Calculated properties

crystal; case; theory; remark; result
amorphous MoO3 with 4.1 OH per nm² (a model of molybdenum's native oxide); reaction O-H* + HfCp2Me2 → O-Hf(C5H5)2Me* + CH4 (HfCp2Me2 = bis(cyclopentadienyl)dimethylhafnium), 1.46 nm² cell; rev-vdW-DF2//r2SCAN+rVV10; "r2SCAN+rVV10 missed its lab check on barriers; from a constrained structure, not a true saddle; one patch of a glass that a learned potential made"; "ΔE‡ (from the adsorbed state) 0.61 eV; TS energy relative to separated reactants -0.17 eV"
Co(0001) (clean surface); "Cl atom (in Cl2Si; bonded to Si, and to Co of the surface) of reacted Si2Cl6 (split into Cl3Si2 (on Co) and 3 × Cl (on Co)), coverage 1.19 per nm²"; RPBE ΔSCF on r2SCAN+rVV10 geometries; "not checked against measurements; other products may be lower"; Cl 2p3/2 BE shift (after adding the work function of the surface without adsorbates, reference: Cl attached to Si in Si2Cl6 vapor) -2.63 eV
bcc Mo(110) / L12 Al3Lu(111) junction; listed from the bottom up, matched at 18:4 surface cells, strained by up to 2.3%, close-packed rows parallel; PBEsol + Landauer transport; "the same calculation in r2SCAN missed its lab check on sharp joins of pure metals; an idealized interface"; "RA 1.58 fΩ m²; ⟨R⟩ for electrons impinging from the bottom Mo lead 71.6 %; averaged electron reflection probability from the overlying Al3Lu side 38.5 %; Landauer conductance per unit cross-sectional area 0.3496 ×10¹⁵ S/m²"
substitutional Br on the Ni site 4.4 Å below the Ni-terminated δ-Ni2Si(100) surface; axes b < a < c; RPBE on rescaled rev-vdW-DF2 geometries; "the same calculation in rev-vdW-DF2 missed its lab check on pure metals; the clean slab may be magnetic; metastable, as a structure with a displaced host atom lies over 1 eV lower"; substitutional defect formation energy E_f (Br source: gaseous HBr − ½ H2, Ni sink: ferromagnetic solid Ni) 5.73 eV